* YTiIr2Al (space group I-4m2): r2SCAN minimum Ir–Al interatomic distance 2.53 angstrom, minimum Ti–Ir interatomic distance 2.53 angstrom, minimum Y–Ir interatomic distance 3.13 angstrom
* monoclinic K$_{2}$Os$_{3}$NbO$_{12}$ (space group C2): r2SCAN minimum Os–O interatomic distance 1.84 angstrom, minimum Nb–O interatomic distance 1.87 angstrom, minimum K–O interatomic distance 2.78 angstrom
* triclinic C$_{18}$F$_{16}$ (space group P$\bar{1}$): r2SCAN+rVV10 shortest C–C distance 1.26 angstrom, minimum C–F interatomic distance 1.32 angstrom
* triclinic C$_{14}$H$_{18}$BrNO$_{3}$S (space group P$\bar{1}$): r2SCAN+rVV10 minimum C–H interatomic distance 1.08 angstrom, shortest C–C distance 1.39 angstrom, minimum C–O interatomic distance 1.43 angstrom, minimum O–S interatomic distance 1.43 angstrom, minimum O–N interatomic distance 1.46 angstrom, minimum C–Br interatomic distance 1.97 angstrom
* orthorhombic Ir$_{2}$Zn$_{2}$B (space group Cmcm): r2SCAN minimum Ir–B interatomic distance 2.13 angstrom, minimum Ir–Zn interatomic distance 2.57 angstrom, shortest Zn–Zn distance 2.64 angstrom
* monoclinic C$_{10}$H$_{9}$ClN$_{2}$O$_{4}$ (space group Pc): r2SCAN+rVV10 minimum H–N interatomic distance 1.03 angstrom, minimum C–H interatomic distance 1.08 angstrom, minimum C–N interatomic distance 1.33 angstrom, minimum O–Cl interatomic distance 1.45 angstrom
* monoclinic C$_{5}$H$_{11}$MnNO$_{6}$ (space group Cc): r2SCAN+U+rVV10 minimum N–H interatomic distance 1.04 angstrom, minimum H–C interatomic distance 1.09 angstrom, minimum C–O interatomic distance 1.25 angstrom, minimum Mn–O interatomic distance 2.16 angstrom
* vacancy-ordered double perovskite rubidium hexabromotitanate(IV): r2SCAN+rVV10 minimum Ti–Br interatomic distance 2.51 angstrom, minimum Rb–Br interatomic distance 3.68 angstrom
* KRaYB6O12 (space group R3): r2SCAN minimum B–O interatomic distance 1.32 angstrom, minimum Y–O interatomic distance 2.26 angstrom, minimum Ra–O interatomic distance 2.88 angstrom, minimum K–O interatomic distance 2.97 angstrom
* trigonal LaPdCrO$_{6}$ (space group P$\bar{3}$1c): r2SCAN minimum Cr–O interatomic distance 1.86 angstrom, minimum Pd–O interatomic distance 1.97 angstrom, minimum La–O interatomic distance 2.44 angstrom
* monoclinic Tm$_{5}$Co$_{4}$Si$_{14}$ (space group P2$_{1}$/c): r2SCAN minimum Co–Si interatomic distance 2.26 angstrom, shortest Si–Si distance 2.39 angstrom, minimum Tm–Si interatomic distance 2.86 angstrom
* orthorhombic Ca$_{2}$InAl (space group Amm2): r2SCAN minimum In–Al interatomic distance 2.87 angstrom, minimum Ca–Al interatomic distance 3.25 angstrom, minimum Ca–In interatomic distance 3.26 angstrom
* tetragonal Ba$_{2}$RhIrSi$_{2}$ (space group P$\bar{4}$m2): r2SCAN+rVV10 minimum Ir–Si interatomic distance 2.38 angstrom, minimum Rh–Si interatomic distance 2.38 angstrom, minimum Ba–Si interatomic distance 3.36 angstrom
* rhombohedral Ca$_{2}$Pd$_{3}$Sb (space group R$\bar{3}$m): r2SCAN minimum Pd–Sb interatomic distance 2.73 angstrom, minimum Ca–Pd interatomic distance 3.17 angstrom
* rhombohedral SrPdPt$_{2}$Ga$_{4}$ (space group R$\bar{3}$m): r2SCAN minimum Pt–Ga interatomic distance 2.61 angstrom, minimum Pd–Ga interatomic distance 2.65 angstrom, minimum Sr–Ga interatomic distance 3.20 angstrom
* orthorhombic SiO$_{2}$ (silica) (space group Cmcm): r2SCAN minimum Si–O interatomic distance 1.60 angstrom